## rutile GeO<sub>2</sub>, substitutional technetium impurity at the germanium site, charge +1, spin 1, about C2h symmetry, nucleus: O with 3 Ge at 1.88 to 1.91 Å, 3.45 Å from the atom with the most spin, mean of 4 alike
PBEsol on HSE06 geometries results
remark: the ground state is unsure
isotropic hyperfine parameter a for ¹⁷O: -5.16 MHz
anisotropic part b of the ¹⁷O hyperfine interaction (A∥ = a<sub>iso</sub> + 2b): -0.82 MHz
C<sub>Q</sub>(¹⁷O): 7.87 MHz
integrated spin magnetization in the atom's Voronoi volume: 0.011 electrons

## sapphire (Al<sub>2</sub>O<sub>3</sub>), defect pair of a substitutional zinc impurity at the aluminum site and a substitutional carbon impurity at the oxygen site, charge +2, spin 1/2, about C1 symmetry, nucleus: O with 3 Al at 1.79 to 1.91 Å, 2.59 Å from the atom with the most spin
PBEsol on HSE06 geometries results
isotropic hyperfine parameter a for ¹⁷O: -15.8 MHz
anisotropic part b of the ¹⁷O hyperfine interaction (A∥ = a<sub>iso</sub> + 2b): -8.06 MHz
C<sub>Q</sub>(¹⁷O): 2.35 MHz
integrated spin magnetization in the atom's Voronoi volume: 0.050 electrons

## monoclinic ZrO<sub>2</sub> (P2<sub>1</sub>/c), defect pair of a substitutional chlorine impurity at the oxygen site and a substitutional carbon impurity at the oxygen site, charge 0, spin 1/2, on the O site with 4 Zr at a mean 2.21 Å and the O site with 3 Zr at a mean 2.09 Å, about C1 symmetry, nucleus: O with 4 Zr at 2.14 to 2.36 Å, 2.76 Å from the atom with the most spin
r²SCAN on HSE06 geometries results
remark: this charge is never the stable one; in a test radical the isotropic part was over 25% off the all-electron value
isotropic hyperfine parameter a for ¹⁷O: -5.74 MHz
anisotropic part b of the ¹⁷O hyperfine interaction (A∥ = a<sub>iso</sub> + 2b): -2.85 MHz

## polar orthorhombic HfO<sub>2</sub> (Pca2<sub>1</sub>), defect pair of a substitutional fluorine impurity at the oxygen site and a substitutional aluminum impurity at the hafnium site, charge +1, spin 1/2, on the O site with 3 Hf at a mean 2.10 Å, about C1 symmetry, nucleus: O with 3 Hf at 2.01 to 2.21 Å, 2.78 Å from the atom with the most spin
PBEsol on HSE06 geometries results
remark: a lower, rearranged state exists; the electron may be partly the host's own
isotropic hyperfine parameter a for ¹⁷O: -4.82 MHz
anisotropic part b of the ¹⁷O hyperfine interaction (A∥ = a<sub>iso</sub> + 2b): -7.67 MHz
C<sub>Q</sub>(¹⁷O): 1.52 MHz
integrated spin magnetization in the atom's Voronoi volume: 0.048 electrons

## MgO (Fm-3m), Sn on Mg's site, charge +1, spin 1/2, about Oh symmetry, nucleus: O with 5 Mg at 2.07 to 2.16 Å and 1 Sn at 2.18 Å, 2.18 Å from the atom with the most spin, mean of 6 alike
DD-PBE0 on HSE06 geometries results
remark: this charge is never the stable one
isotropic hyperfine parameter a for ¹⁷O: -122 MHz
anisotropic part b of the ¹⁷O hyperfine interaction (A∥ = a<sub>iso</sub> + 2b): -14.7 MHz
C<sub>Q</sub>(¹⁷O): -1.58 MHz
integrated spin magnetization in the atom's Voronoi volume: 0.093 electrons

## HfSiO<sub>4</sub> (I4<sub>1</sub>/amd), silicon vacancy, charge +2, spin 2, about Cs symmetry, nucleus: O with 1 O at 1.32 Å and 2 Hf at 2.27 to 2.81 Å, 5.44 Å from the atom with the most spin
DD-PBE0 on HSE06 geometries results
remark: a lower, rearranged state exists; the state is in doubt
isotropic hyperfine parameter a for ¹⁷O: -15.2 MHz
anisotropic part b of the ¹⁷O hyperfine interaction (A∥ = a<sub>iso</sub> + 2b): -19.7 MHz
C<sub>Q</sub>(¹⁷O): -13.5 MHz
integrated spin magnetization in the atom's Voronoi volume: 0.477 electrons

## monoclinic Ga<sub>2</sub>O<sub>3</sub>, defect pair of a substitutional zinc impurity at the gallium site and a substitutional magnesium impurity at the gallium site, charge 0, spin 1, on the Ga site with 4 O at a mean 1.84 Å and the Ga site with 6 O at a mean 2.00 Å, about C1 symmetry, nucleus: O with 2 Ga at 1.90 to 2.06 Å and 1 Zn at 2.01 Å, 3.15 Å from the atom with the most spin
r²SCAN on HSE06 geometries results
remark: the ground state is unsure; in a test radical the isotropic part was over 25% off the all-electron value
isotropic hyperfine parameter a for ¹⁷O: -47.5 MHz
anisotropic part b of the ¹⁷O hyperfine interaction (A∥ = a<sub>iso</sub> + 2b): -50.0 MHz